DFT results

At the MACE-MPA-0 (machine-learned potential) level, Ag_Ir in L12 TiIr3 (1 in 24) shows an energy of substitution of 1.77 eV.
At the rSCAN level, a sheet of In3GaSe4 [Pm] (2 layers) (remark: doubtful) shows an E_vac − E_CBM of 4.60 eV.
According to HSE06, Pb3SnSe4(1 1 0) [P4/mmm, No. 123] (15.1 Å film) has a calculated lowest direct bandgap of 0.723 eV.
According to PBEsol, Fe5GaSn2 [Cmmm, No. 65] has a DOS near E_F (about ±0.4 eV) of 1.025 states/eV per atom, a spin polarization near E_F of -47.97 % and a largest single-site spin moment (m_max) of 2.438 Bohr magnetons.
According to LDA, the (001) surface of NbNi4 [Imma] (18.3 Å film) (remark: doubtful: it includes the strain energy of another functional's geometry) has a surface energy of 2.72 J/m^2.
According to rMS-RPBEl, a neutral H interstitial in Mg14YSn [P-6m2] (32-atom cell, from the pure elements) (remark: doubtful: it includes the strain energy of another functional's geometry) has a defect formation enthalpy ΔH_f of -0.20 eV.
According to PBEsol, La2YNi [Pnma] has a minimum optical phonon frequency ω_min at the Γ point (imaginary modes negative) of 41.57 cm-1.
At the HSE06 level, La3CrAl3Ge2 [P-62m] shows a calculated VBM–CBM gap of 0.00 eV.
At the HSEsol level, In_Sc (8-fold site) in Sc5Si3 [P6_3/mcm, No. 193] (1 in 30) shows a DOS near E_F (about ±0.4 eV) of 0.428 states/eV per atom.
At the PBEsol level, Y3Pd2Sn3(10-10) [P-62m, No. 189] (13.1 Å film) shows a work function φ of 3.58 eV.
According to PBEsol, a (100) slab of NiAu2In (about 8 Å thick ({110} on the underlying tetragonal axes)) (remark: doubtful) has a DOS near E_F (about ±0.2 eV) of 0.558 states/eV per atom.
According to HISS, Nb substituting for Sn (next to 2 S and 4 Te) in TiSn3S4Te4 [C2] (1 in 6) has a DOS near E_F (about ±0.4 eV) of 0.222 states/eV per atom.
According to HISS, beta-Na2ThF6(10-10) (15.6 Å film) has an E_vac − E_CBM of 0.71 eV.
According to optB88-vdW, Pd_Ag in ScAgGa [P-6m2, No. 187] (25% Pd) has a DOS near E_F (about ±0.4 eV) of 0.638 states/eV per atom.
At the BEEF-vdW level, CuCrO4 (cupric chromate) [Cmcm, No. 63] shows a DOS near E_F (about ±0.4 eV) of 0.394 states/eV per atom, a spin polarization near E_F of -57.87 % and a largest single-site spin moment (m_max) of 0.575 Bohr magnetons.
At the r2SCAN level, neutral v_Ti (site 2 of 2) in TiMoSiC3 [P3m1, No. 156] (48-atom cell) shows a DOS near E_F (about ±0.4 eV) of 0.227 states/eV per atom.
According to HSE06, ZrMoGe(0 0 1) [Pnma, No. 62] (16.6 Å film) has a DOS near E_F (about ±0.2 eV) of 0.454 states/eV per atom.
According to PBEsol, NaAuSe2(1 0 0) [P2_1/c, No. 14] (13.6 Å film) has an E_vac − E_CBM of 4.26 eV.
According to r2SCAN, the (11-20) surface of MgLaPt4Al2 [R-3m] (10.7 Å film) has a surface energy of 1.39 J/m^2.
According to PBEsol, a (10-10) slab of RuZn2Si (about 10 Å thick (on the ordered crystal's own axes), with Fe for the outermost Ru) has a net magnetization of 0.12 μB/atom.
According to PET-OMat-S (machine-learned potential), neutral Al_As (site 3 of 5) in In2Al3As5 [Cm, No. 8] (30-atom cell, from the pure elements) has a defect formation enthalpy ΔH_f of 2.98 eV.
At the PET-OMAD-S (machine-learned potential) level, the (110) surface of chalcopyrite AgGaS2 [I-42d] (4.0 Å film) shows a surface energy of 0.36 J/m^2.
At the r2SCAN level, the (0001) facet of Fe2O3 (diiron trioxide) [R-3c, No. 167] (6.6 Å film) (remark: doubtful: it includes the strain energy of another functional's geometry) shows a surface energy of 0.72 J/m^2. Experimentally, Fe2O3 (R-3c) has a mean surface energy of 1.357 J/m².
According to r2SCAN, Zn_Ni in MgNi2In4 [R-3m, No. 166] (1 in 8) has a cell parameter a of 4.345 Å, a cell length c of 27.00 Å, an avg. dopant–NN distance (8 neighbors) of 2.774 Å and a relative variation of the volume per atom of 1.578 %.
At the r2SCAN level, neutral v_Os in Cs2OsCl6 (cesium hexachloroosmate(IV)) [Fm-3m, No. 225] (36-atom cell) shows a DOS near E_F (about ±0.4 eV) of 0.525 states/eV per atom, a spin polarization near E_F of 0.66 %, a cell spin magnetic moment of 8.002 Bohr magnetons and a largest single-site spin moment (m_max) of 2.094 Bohr magnetons.
At the SevenNet-l3i5 (machine-learned potential) level, CrRh5 [Cmmm, No. 65] (remark: without LO-TO splitting) shows an ω_max(Γ) of 226 cm-1.
According to SCAN+rVV10, neutral v_Cu in LiCu3TiTe4 [P-43m, No. 215] (36-atom cell, from the pure elements) (remark: doubtful: it includes the strain energy of another functional's geometry) has a defect formation enthalpy ΔH_f of 0.79 eV.
According to PBEsol, Sr_Ba in BaLaSi2 [P2_1/m, No. 11] (1 in 8) has an energy of substitution of 0.01 eV.
According to r2SCAN, GaAlAsSb [P3m1, No. 156] has a cell parameter a of 4.182 Å and a cell length c of 6.899 Å.
At the HSE06 level, neutral v_Ru (site 1 of 4) in Ru4IrNiAl4 [P4mm, No. 99] (40-atom cell, from the pure elements) (remark: doubtful: it includes the strain energy of another functional's geometry) shows a defect formation enthalpy ΔH_f of 1.81 eV.
At the HSEsol level, neutral v_Te (site 8 of 8) in Ti2Pd3Te8Se2 [P3m1, No. 156] (45-atom cell) shows a DOS near E_F (about ±0.4 eV) of 0.438 states/eV per atom.
According to LDA, a freestanding sheet of Hf2ZrSe6 has an ionization potential (IP) of 5.82 eV.